Simulation summary

| Compound | Space group | Case | Method | Remark | Result |
|---|---|---|---|---|---|
| VRuSi | F-43m | - | r²SCAN | - | DOS near EF (about ±0.2 eV) 1.449 states/eV per atom; Fermi velocity averaged over the Fermi surface 2.368 10⁵ m/s |
| LaYCu2Sb4 | P4mm | -2.4% axial strain in the [100] direction | r2SCAN+rVV10 | - | DOS near EF (about ±0.2 eV) 0.236 states/eV per atom |
| FeCo2MnNi4 | P-4m2 | - | LDA (VWN) | - | DOS near EF (about ±0.2 eV) 1.120 states/eV per atom; spin polarization near EF -1.39 %; largest local spin magnetic moment μ_spin 2.640 μ_B |
| CuSnO2 | P4mm | - | LDA+SOC | - | DOS near EF (about ±0.2 eV) 0.443 states/eV per atom; Fermi velocity averaged over the Fermi surface 3.311 10⁵ m/s |
| RuNiSnSi | Pmn21 | (100) biaxial strain, ε∥ = +2.4%, ε⊥ = 0 | PBE | - | DOS near EF (about ±0.2 eV) 0.473 states/eV per atom; avg. in-plane stress (+ = tension) 6.149 GPa |
| Ni3Sn2Sb2 | C2/m | +1% biaxial strain in the (100) plane | PBEsol | - | DOS near EF (about ±0.2 eV) 0.429 states/eV per atom; energy relative to the unstrained structure 1.837 meV atom⁻¹; avg. in-plane stress (+ = tension) 1.668 GPa |
| Nb2Cr2CN | P4mm | -3% uniaxial strain along [100] | LDA | - | DOS near EF (about ±0.2 eV) 0.391 states/eV per atom; energy relative to the unstrained structure 14.41 meV atom⁻¹; tension-positive uniaxial stress -14.29 GPa |
| SiPbN2F2 | Cmmm | at a pressure of 7.5 GPa | PBEsol | doubtful | DOS near EF (about ±0.2 eV) 0.101 states/eV per atom |
| AlB2-type ZrB2 | - | - | revPBE | - | DOS near EF (about ±0.2 eV) 0.105 states/eV per atom |
| ordered Cd0.25Zn0.75 | Pmm2 | - | PBE | - | DOS near EF (about ±0.2 eV) 0.268 states/eV per atom; Fermi velocity averaged over the Fermi surface 11.06 10⁵ m/s |
| PdNiSi2 | P21/m | under biaxial strain of -0.75% in the (001) plane | PBE | - | DOS near EF (about ±0.2 eV) 0.343 states/eV per atom; energy relative to the unstrained structure 1.254 meV atom⁻¹; avg. in-plane stress (+ = tension) -1.828 GPa |
| FeNi2O3 | P-3m1 | under biaxial strain of +1.6% in the (10-10) plane | PBEsol | not the ground state; doubtful | DOS near EF (about ±0.2 eV) 0.973 states/eV per atom; spin polarization near EF -36.51 % |
| AuAg3In2 | P-6m2 | under biaxial strain of +1.2% in the (0001) plane | LDA | - | DOS near EF (about ±0.2 eV) 0.225 states/eV per atom |
| Zr2Ni | I4/mcm | - | PBE | - | DOS near EF (about ±0.2 eV) 1.013 states/eV per atom |
| B2 MnNi | Pm-3m | on the lattice of MnZn | PBE+SOC | - | DOS near EF (about ±0.2 eV) 0.729 states/eV per atom; Fermi velocity averaged over the Fermi surface 3.057 10⁵ m/s; largest local spin magnetic moment μ_spin 3.515 μ_B |
| InB3N3As | Pmm2 | - | PBE+D3(BJ) | - | DOS near EF (about ±0.2 eV) 0.197 states/eV per atom |
| Sn3C2Si | Cm | - | r²SCAN | - | DOS near EF (about ±0.2 eV) 0.344 states/eV per atom |
| LaAuSn | P63mc | - | PBE | doubtful | DOS near EF (about ±0.2 eV) 0.139 states/eV per atom |
| ordered Hf0.25Zr0.75Si | Pm | - | WC | - | DOS near EF (about ±0.2 eV) 0.257 states/eV per atom |
| Sr2TiMnO6 | P4/mmm | at a pressure of 12 GPa | PBE | not the ground state; doubtful | DOS near EF (about ±0.2 eV) 0.050 states/eV per atom; spin polarization near EF 99.15 % |
| TaZrCN | P3m1 | +1.2% axial strain in the [1-100] direction | LDA+SOC | - | DOS near EF (about ±0.2 eV) 0.698 states/eV per atom; Fermi velocity averaged over the Fermi surface 2.975 10⁵ m/s |
| CoTe2 | - | 2D slab | PBEsol | - | DOS near EF (about ±0.2 eV) 0.593 states/eV per atom |
| NbWS3Se | P3m1 | - | PBE | - | DOS near EF (about ±0.2 eV) 0.442 states/eV per atom |
| Fe3Co5 | Pmm2 | under biaxial strain of +0.8% in the (010) plane | PBEsol | doubtful | DOS near EF (about ±0.2 eV) 1.688 states/eV per atom; spin polarization near EF 23.43 %; largest local spin magnetic moment μ_spin 1.639 μ_B; energy relative to the unstrained structure 1.807 meV atom⁻¹; avg. in-plane stress (+ = tension) 3.587 GPa |
| GaBNP | P3m1 | - | rev-vdW-DF2 | - | DOS near EF (about ±0.2 eV) 0.170 states/eV per atom; Fermi velocity averaged over the Fermi surface 11.41 10⁵ m/s |
| PdNiGe2 | Pmn21 | - | PW91 | - | DOS near EF (about ±0.2 eV) 0.308 states/eV per atom |
| SbNbAs2Cl2 | P-6m2 | - | PBE+D3(BJ) | - | DOS near EF (about ±0.2 eV) 0.539 states/eV per atom |
| Sc3In2Ga3 | P-6m2 | +2% axial strain in the [0001] direction | LDA | - | DOS near EF (about ±0.2 eV) 0.863 states/eV per atom; energy relative to the unstrained structure 2.811 meV atom⁻¹; tension-positive uniaxial stress 2.178 GPa |
| PtAu | P4/mmm | (110) biaxial strain, ε∥ = +1%, ε⊥ = 0 | PBE | - | DOS near EF (about ±0.2 eV) 0.824 states/eV per atom; Fermi velocity averaged over the Fermi surface 4.744 10⁵ m/s; energy relative to the unstrained structure 3.524 meV atom⁻¹; avg. in-plane stress (+ = tension) 3.176 GPa |
| ordered Zr0.5Hf0.5N | R-3m | - | WC | - | DOS near EF (about ±0.2 eV) 0.317 states/eV per atom; Fermi velocity averaged over the Fermi surface 8.680 10⁵ m/s |
| CsCl-type MgAg | - | +1.5% axial strain in the [110] direction | PBE+SOC | - | DOS near EF (about ±0.2 eV) 0.274 states/eV per atom; Fermi velocity averaged over the Fermi surface 12.64 10⁵ m/s; energy relative to the unstrained structure 1.210 meV atom⁻¹; tension-positive uniaxial stress 1.500 GPa |
| ThHg2 | P63/mmc | -1.2% biaxial strain in the (10-10) plane | PBEsol | - | DOS near EF (about ±0.2 eV) 0.607 states/eV per atom; energy relative to the unstrained structure 2.890 meV atom⁻¹; avg. in-plane stress (+ = tension) -1.338 GPa |